Simulation summary

crystal	space group	theory	4p-projected electron count per Rb site in the occupied bands	occupied Rb 4p band center relative to the valence band maximum [eV]	6d-projected electron count per Np site in the occupied bands	5f-projected electron count per Np site in the occupied bands	occupied Np 5f band center relative to the valence band maximum [eV]	3p-projected electron count per Cl site in the occupied bands
RbSrNpCl6	P-31c	r2SCAN+U	6.0	-10.29	1.6	4.2	-0.21	5.6